First-principles data

Q: What does LAK on r2SCAN geometries give for an O atom (bonded to 2 In and 1 Ga at 1.79 to 2.19 Å) in amorphous InGaZnO₄ generated with a cooling rate of 3 K/ps (defect-free, quenched sample 7) (remark: such values missed their lab check; a learned potential made the glass)?
A: The quadrupole coupling C_Q of ¹⁷O is 4.49 MHz.

Task: estimate the r2SCAN result for an O atom (bonded to 3 In at 1.99 to 2.17 Å) in a-InGaO (In:Ga = 3:1) (defect-free, quenched sample 4) (remark: such values missed their lab check; a learned potential made the glass).
Answer: quadrupole coupling C_Q of ¹⁷O 5.51 MHz and field-gradient asymmetry η 0.19

Task: estimate the LAK on r2SCAN geometries result for an O atom (bonded to 2 In, 1 Ga and 1 Zn at 1.87 to 2.57 Å) in amorphous In-Ga-Zn oxide (In:Ga:Zn = 3:1:2) (defect-free, quenched sample 7) (remark: such values missed their lab check; a learned potential made the glass; the sign means little, as η is near 1).
Answer: quadrupole coupling C_Q of ¹⁷O -2.45 MHz

Q: What does LAK on r2SCAN geometries give for an O atom (bonded to 3 Ga; 3.32 Å from the defect) at an O vacancy holding one H (charge -1; as H on metal; the missing O was bonded to 3 Ga; nearest metals Ga at 1.5 Å, Ga at 1.7 Å, Ga at 2.2 Å, Ga at 2.9 Å and Ga at 3.4 Å) in a-Ga₂O₃ (remark: such values missed their lab check; a learned potential made the glass; metals trap two of the electrons, and in HSE06 such forms are almost never as stable as charge +1; includes a lasting rearrangement of the glass)?
A: The quadrupole coupling C_Q of ¹⁷O is 5.40 MHz.